Computed values

When Pt2Co3AgAl6 (P-3m1, #164) is calculated with GGA-PBEsol (remark: doubtful: it includes the strain energy of another functional's geometry), the formation energy is -0.6 eV per atom.